We ran LDA on magnesium metagermanate ilmenite(0001) (4.6-Å-thick slab) and found that its ionization potential (IP) is 5.1 eV.